Computed values

Rh2Mn2Ba2As3P [#5], 4.5 GPa by MACE-MPA-0 (machine-learned potential) => mean atomic volume 20.2 Å3/atom
LiAlTiSe4 [I-4] by PBEsol => average electron effective mass 0.87 m_e
C6H5BrN2 [#2] by r2SCAN+D3(BJ) => formation energy per atom -0.06 eV atom⁻¹
Ir3Pt2Ag [Cm] by SevenNet-0 (machine-learned potential) => Voigt–Reuss–Hill shear modulus 54.80 GPa, Hill-averaged Young's modulus 152.4 GPa, Poisson's ratio (Voigt–Reuss–Hill average) 0.391, polycrystalline P-wave velocity 3.992 km s⁻¹, transverse acoustic velocity v_T in polycrystalline form 1.690 km s⁻¹, Debye temperature from elastic wave velocities 228.2 K
intermetallic NiAuCu3In [#156] by PET-OMat-S (machine-learned potential) => lowest ω_opt(Γ) (< 0 if imaginary) 68.28 cm-1
lanthanum tin tantalum oxide LaSn2TaO6 [#225] by SCAN => mean atomic volume 15.8 Å3/atom
intermetallic TaZn7 [#225] by PET-OMAD-S (machine-learned potential) => polycrystalline P-wave velocity 4.238 km s⁻¹, transverse acoustic velocity v_T in polycrystalline form 2.092 km s⁻¹, Debye temperature from elastic wave velocities 286.7 K
Ni4Rh3PdAs2P2 [#25] by r2SCAN => mean atomic volume 12.7 Å3/atom
Sn5S2Se8 [#12] by rev-vdW-DF2 => formation energy per atom -0.37 eV atom⁻¹
Hf4N2O5 [#108] by r2SCAN => calculated band gap 3.21 eV
C2H6Mg [P21/c] by DD-RSH-CAM => calculated band gap 6.53 eV
palladium platinum silicide PdPt3Si4 [#8] by LDA (remark: doubtful: it includes the strain energy of another functional's geometry) => formation energy per atom -0.71 eV atom⁻¹
C28H20N2O2S2 [#14], 1.5 GPa by HSE06+D3(BJ) => calculated direct band gap 1.895 eV
lanthanum bismuth telluride La4Bi3Te [#13], ε_biax = +1% in the (100) plane by mBEEF => calculated band gap 0.00 eV
half-Heusler BiNiY by HSEsol => calculated direct band gap 1.154 eV
Ga2K2IBr5 [#1] by MN15-L => directionally averaged hole effective mass (harmonic mean) 0.869 m_e
platinum titanium silicide Pt2Ti3Si4 [#156] by AM05 (remark: doubtful: it includes the strain energy of another functional's geometry) => formation energy per atom -0.49 eV atom⁻¹
palladium niobium telluride PdNb2Te6 [#12], -1.5% [010] uniaxial strain by r2SCAN+rVV10 => calculated band gap 0.00 eV
Al4InPSb4 [#82], 0.5 GPa by HSE06 => lattice parameter a 9.591 Å, lattice parameter c 6.076 Å, ρ 4.402 g/cc, mean nearest-neighbor separation 2.543 Å, d_min(Al–first shell) 2.403 Å, distance from Al to its farthest first-shell neighbor 2.664 Å
Hg2Cd2STe3 [#156], ε_biax = +1% in the (0001) plane by r2SCAN => lattice parameter a 4.577 Å, lattice parameter c 14.70 Å, ρ 6.480 g/cc, mean nearest-neighbor separation 2.742 Å, d_min(Hg–first shell) 2.715 Å, distance from Hg to its farthest first-shell neighbor 2.853 Å
VTi3S3Se5 [#156], -1.5% [1-100] uniaxial strain by r2SCAN+D3(BJ) => net magnetic moment μ 0.09 μB per atom
1T-PdSe2, +2% [1-100] uniaxial strain by LAK (remark: doubtful: it relaxed to a cell whose proportions differ from the given one's by over 8%) => electronic DOS in a window of about ±0.2 eV centered on the Fermi energy 0.323 states/eV per atom, Fermi-surface average of v_F 3.694 10⁵ m/s, strain energy E_s 2.236 meV atom⁻¹, uniaxial stress (tension positive) 1.555 GPa
B19 MoRh [Pmma] by r2SCAN => lattice parameter a 4.407 Å, unit cell dimension b 2.738 Å, lattice parameter c 4.816 Å, ρ 11.36 g/cc, mean nearest-neighbor separation 2.700 Å, d_min(Mo–first shell) 2.700 Å
In4GaAs4Bi [#160] by r2SCAN => mean atomic volume 29.2 Å3/atom